PET-OMat-S (machine-learned potential) run on Sc2HfIn (P4/mmm) finished: elastic constant C44 = 66.66 GPa, Poisson's ratio (Hill average) = 0.258, longitudinal speed of sound in a polycrystal = 4.259 km/s, transverse speed of sound in a polycrystal = 2.433 km/s, elastic Debye temperature = 283.2 K
HSE03 run on BaSe2S(100) surface (P-42_1m), thickness t = 3.5 Å finished: theoretical band gap = 1.5 eV
HSE06 run on NbMnRu2 (C2/m) finished: density of states within about 0.4 eV of the Fermi level = 0.377 states/eV per atom, spin polarisation near the Fermi level = 56.63 %, largest spin moment on one atom = 4.067 μB
PBEsol run on HfRu3C (Pm-3m), Zr-for-Hf substitution, 1 in every 8 substituted finished: density of states within about 0.4 eV of the Fermi level = 0.322 states/eV per atom
r²SCAN run on Pd3NiSb8 (R-3), neutral native Sb interstitial, 24-atom supercell finished: largest shift of a host atom = 2.037 Å
HSE06+D3(BJ) run on Hf2ZrTiAsS7 (P1), near pair finished: theoretical widest gap near the Fermi level = 0.462 eV, theoretical gap between filled and empty levels = 0.462 eV
r²SCAN run on ZrTiSb2 (P21), (100) surface, 11.0 Å film finished: density of states within about 0.2 eV of the Fermi level = 0.593 states/eV per atom
HSE06 run on Al4Zr2C5 (R-3m), P substituting for C (next to 5 Al), 5% P finished: density of states within about 0.4 eV of the Fermi level = 0.072 states/eV per atom
r²SCAN run on Cu3Au-type TiIr3, Cr-for-Ti substitution, 1 in every 8 substituted finished: substitution energy = 2.4 eV
PBEsol run on Yb2Pd5Pt (I4/mmm) finished: longitudinal speed of sound in a polycrystal = 4.047 km/s, transverse speed of sound in a polycrystal = 2.016 km/s, elastic Debye temperature = 264.7 K
r²SCAN run on BaInP, (100) film, about 8 Å thick (on the ordered crystal's own axes) finished: theoretical band gap = 0.0 eV
TM run on IrAl3 (P6_3/mmc), In-for-Ir substitution, In doping level: 12.5% finished: density of states within about 0.4 eV of the Fermi level = 0.242 states/eV per atom